First-principles data

According to HSE06, a V_O–2H complex near the a-Al$_2$O$_3$/bixbyite In$_2$O$_3$(001) interface (7.3 Å past interface 1 into the bixbyite In$_2$O$_3$) (remark: one site in one model; a metastable level; the passivant doesn't stay bonded at the defect; an unsure charge correction; this method missed its lab check) has a transition level above valence band of bixbyite In2O3 (+4/+3) of 2.56 eV.